Computed values

zb-GaN:Dy with Dy on 33.3% of cation sites, stress-free, one quasi-random Ga32Dy16N48 cell
functional: r²SCAN+rVV10
effective coordination number of Ga: 4.0
mean bond length around Ga: 1.973 Å
effective coordination number of Dy: 4.0
mean bond length around Dy: 2.230 Å
effective coordination number of N: 3.6
mean bond length around N: 2.021 Å

rhombohedral BaTiO3 in R3m, As on O's site
functional: HSE06
d$_{min}$(As–O), q = +5: 1.87 Å
Δr(As) from the lattice site, q = +5: 0.62 Å
d$_{min}$(As–O), q = +3: 1.81 Å
Δr(As) from the lattice site, q = +3: 0.92 Å
d$_{min}$(As–O), q = +1: 1.93 Å
Δr(As) from the lattice site, q = +1: 0.29 Å

the reaction Co(CH2CHCH2)* → Co* + CH2CHCH2* on Co/Si-terminated CoSi(100) precovered with 8.5 SiCl per nm², 1.17 nm² cell
functional: harmonic transition-state theory on r²SCAN+rVV10//rev-vdW-DF2
remark: the same calculation in rev-vdW-DF2 missed its lab check on clean surfaces' barriers; the layer rearranges into a higher form than its reference, and a lower one may exist; the energy of spin polarization is rev-vdW-DF2's; the program warned about an electronic state; an adsorbed state may be short-lived; the search may have missed a lower arrangement of the layer; a lower path may have been missed; no saddle, and the path may rise further; the slab's lower magnetic state isn't used
lg(k$_{rev}$/s⁻¹) at 300 °C, site-normalised, unit coverages: 3.8

hfac ligand loss from Rh(hfac)(CO)$_2$* to give Rh(CO)$_2$* and hfac* on Rh(211), hfac: hexafluoroacetylacetonate
functional: rev-vdW-DF2
remark: this method missed its lab check; DFT didn't follow the whole path
activation energy from the adsorbed reactant: 0.54 eV
transition-state energy relative to the gas-phase reactant: -3.35 eV

Ir(111) with 25% of its top-layer atoms replaced by Zn
functional: r²SCAN+rVV10
remark: the program warned about an electronic state; the added element's arrangement is assumed
d-band center of surface-layer Ir relative to the Fermi level: -2.10 eV
d-band center of surface-layer Zn relative to the Fermi level: -6.70 eV

MgCl2(10-14), reaction Mg* + 2 Cl* + 2 CH4(g) → Mg vacancy + Mg(CH3)2(g) + 2 HCl(g) at a top Mg atom (originally bonded to 5 Cl), 1.56 nm² cell
functional: RPBE//r²SCAN+rVV10
remark: r2SCAN+rVV10 missed its lab check on which materials etch
overall energy of reaction per atom etched: 6.37 eV

cubic Al in Fm-3m, free-standing wire, 1.47 nm across and running along [110],, 30 atoms per repeat
functional: RPBE on rescaled r²SCAN geometries
remark: not checked against measurements
excess energy with respect to bulk at 0 K: 0.237 eV per atom
excess energy normalized by the nominal surface area at 0 K: 0.85 J m⁻²

SiCl$_2$(CH$_3$)$_2$* fragmentation step giving SiCl$_2$CH$_3$* + CH$_3$* on an W(110) slab
functional: r²SCAN+rVV10//rev-vdW-DF2
remark: the same calculation in rev-vdW-DF2 missed its lab check; a lower path, on which other bonds change too, may exist
activation energy from the adsorbed reactant: 0.69 eV
transition-state energy relative to the gas-phase reactant: -0.15 eV